Calculations on SnSi3 (P-6m2) (+0.5% uniaxial strain along [0001]) with r²SCAN yield a mean transverse strain of -0.084 %.

With PBEsol+D3(BJ), we obtain for Zn4CdSe4Te (Imm2) a mean electron effective mass of 0.09 m_e.